Calculated properties

At the DFT-LDA level, the (001) CrB-type vanadium monoboride surface [No. 63] (thickness t = 5.9 Å) (remark: doubtful: it includes the strain energy of another functional's geometry) shows a surface energy σ of 4.4 J m-2.
At the PET-MAD-S 1.6+D3(BJ) (machine-learned potential) level, the (11-20) surface of Al2CS [P3m1] (8.6 Å film) shows a surface energy σ of 1.4 J m-2.
According to PET-MAD-S 1.6+D3(BJ) (machine-learned potential), the (001) KO₄Cl surface [No. 62] (thickness t = 10.9 Å) has a surface energy σ of 0.2 J m-2.
At the DFT-LDA level, the (11-20) surface of nickeline (NiAs) [P63/mmc] (3.6 Å film) (remark: doubtful: it includes the strain energy of another functional's geometry) shows a surface energy σ of 1.0 J m-2.
According to MACE-MPA-0 (machine-learned potential), the (001) ordered Sc₀.₅Al₀.₅N surface [No. 141] (thickness t = 4.2 Å) has a surface energy σ of 1.2 J m-2.
According to DFT (PBE), the (11-20) BaZrPI surface [No. 160] (thickness t = 4.1 Å) (remark: doubtful: it includes the strain energy of another functional's geometry) has a surface energy σ of 0.5 J m-2.
According to revPBE, the (100) surface of HfTi3 [Imm2] (4.5 Å film) (remark: doubtful: it includes the strain energy of another functional's geometry) has a surface energy σ of 1.8 J m-2.
At the DFT (PBEsol) level, a (010) slab of příbramite (copper antimony diselenide) (thickness t = 8.1 Å) (remark: doubtful: it includes the strain energy of another functional's geometry) shows a surface energy σ of 0.4 J m-2.